rev-vdW-DF2 gives PtSTe (Pm) a density of states within about 0.4 eV of the Fermi level of 0.328 states/eV per atom.
AM05 gives a neutral Mg monovacancy (V_Mg) (next to 4 Ga and 5 Mg) in Ga2Mg3Ba (P-1) (supercell of 36 atoms) a density of states within about 0.4 eV of the Fermi level of 0.516 states/eV per atom.
DFT (PBEsol) predicts that a (001) slab of In5As3Sb2 (C2/m) (d_slab = 13.1 Å) has a work function of 4.39 eV.
r2SCAN meta-GGA gives Ga4InIrY (P4/mmm) a lattice constant a of 4.406 Å and a lattice constant c of 6.845 Å.
HSE06 hybrid DFT gives a neutral Nb monovacancy (V_Nb) (site 2 of 3) in NbTiO4 (Cm) (supercell of 36 atoms) (remark: doubtful: the run may have ended in a false, metastable or unconverged electronic or spin state) a density of states within about 0.4 eV of the Fermi level of 0.249 states/eV per atom.
r2SCAN+SOC predicts that a Sb-on-Te substitution (Sb_Te) in ReMo2S5Te (Cm) (substituted fraction x = 1/4) (remark: doubtful: it includes the strain energy of another functional's geometry) has a substitution energy of -0.23 eV.
DFT (PBEsol) gives a (110) slab of Mg2STe (I-42d) (d_slab = 4.3 Å) an electron affinity of 3.14 eV.
DFT (PBEsol) gives Hg substituting for Au (14-fold site) in Mg2Au3Ag3 (Immm) (1 in 12) a density of states within about 0.4 eV of the Fermi level of 0.289 states/eV per atom.